1. SrTe₃(100) slab (space group P4̄2₁m), t_film = 7.8 Å: HSE (remark: doubtful: it includes the strain energy of another functional's geometry) surface energy 0.05 J/m2
2. MgLaPd₂ (space group R3̄m), neutral vacant La site, supercell size: 64 atoms, reference: pure elements: GGA-PBEsol (remark: doubtful) formation energy 3.78 eV
3. Ba₂ZrPdO₆ (space group Fm3̄m), Zr-site Ta, 1 in every 4 substituted: WC calculated widest gap near the Fermi level 0.399 eV, calculated gap between filled and empty levels 0.000 eV
4. SrNa₂SeS (space group C2/m): DFT-LDA (remark: doubtful: it includes the strain energy of another functional's geometry) energy of mixing from SrNa2S2 and SrNa2Se2 in the P-3m1 structure 6.683 meV/atom
5. Mo₃S₃Se₂Te (space group P1), neutral O in an interstitial position, cell size N_atoms = 36: r²SCAN+D3(BJ) largest shift of a host atom 0.892 Å
6. AlBi₂Se₄ (space group Pbam): MACE-MPA-0 (machine-learned potential) bulk modulus 27 GPa
7. Ba2OHI (space group C2/m): MACE-MPA-0 (machine-learned potential) (remark: without LO-TO splitting) highest zone-center phonon frequency 832 cm-1
8. ZrInSeS(112̄0) slab (space group R3m), t_film = 7.2 Å: HSE density of states within about 0.2 eV of the Fermi level 0.321 states/eV per atom
9. 1T-PtS2 (space group P-3m1), Sb substituting for S, 5.56% Sb: r²SCAN+rVV10 lattice constant a 3.594 Å, lattice constant c 4.921 Å, mean distance from the doped site to its 3 nearest neighbours 2.615 Å, change in volume per atom -1.751 %
10. PdTeSe (space group P21/m), (010) surface, 11.7 Å film: HSE12s work function 5.19 eV
11. Ge₂Si₅C(010) slab (space group Cm), t_film = 5.5 Å: HSE (remark: doubtful: it includes the strain energy of another functional's geometry) surface energy 1.14 J/m2
12. LaTaN₂O (space group P2₁/m): r²SCAN volume 17.5 Å³/atom
13. BeHgZn₂S₄ (space group R3m), Zn-site Cu (site 2 of 2), 1 in every 8 substituted: HSE (remark: doubtful) net spin moment of the cell 0.000 μB, largest spin moment on one atom 0.000 μB
14. MnFeCo₂ (space group P4/mmm): PBEsol+DMFT largest lasting moment of a d shell in the paramagnet 3.325 μB, largest instantaneous moment of a d shell 3.534 μB
15. ZrGe (space group Pnma), (001) surface, 13.4 Å film: GGA-PBEsol density of states within about 0.2 eV of the Fermi level 0.524 states/eV per atom
16. Mg₂CdZnTe₄ (space group Pmm2), neutral vacant Te site (next to 2 Cd and 2 Mg), supercell size: 32 atoms, reference: pure elements: PET-OMAD-S (machine-learned potential) formation energy 2.56 eV
17. CdI2-type hafnium(IV) sulfide, Hf-site Re, 1 in every 9 substituted: GGA-PBEsol (remark: doubtful: it includes the strain energy of another functional's geometry) substitution energy 4.81 eV
18. Al₃B₃N₃SbP₂ (space group P31m): vdW-DF3-opt2 volume 12.4 Å³/atom
19. CaFeIrP₂ (space group I4̄m2): HSE density of states within about 0.2 eV of the Fermi level 0.222 states/eV per atom
20. HfN (hafnium(III) nitride) (space group P6₃/mmc), (101̄0) face, t_film = 5.4 Å: r²SCAN work function 3.99 eV; vs measured: HfN (Fm-3m): work function = 3.7 eV
21. Cs2PtF6 (space group P-3m1), Sr substituting for Cs, 25% Sr: GGA-PBEsol net spin moment of the cell 1 μB, largest spin moment on one atom 0.651 μB
22. Ta₅Mo(101̄0) slab (space group P3̄m1), t_film = 4.0 Å: HSE work function 4.04 eV
23. Ga₃Al₃PSb₅ (space group Pmm2), neutral vacant Sb site (site 3 of 5), supercell size: 24 atoms, reference: pure elements: GGA-PBEsol formation energy 2.62 eV
24. Al4C3 (space group C2/m): HLE16 onset of strong absorption (10 per μm) 3.784 eV, reflectance at 589 nm 23.25 %, refractive index at 589 nm 2.862, extinction coefficient at 589 nm 0.000, refractive index at 193 nm 2.196, extinction coefficient at 193 nm 2.089; vs measured: Al4C3 (phase not stated): refractive index = 2.7 (at 589 nm, hexagonal)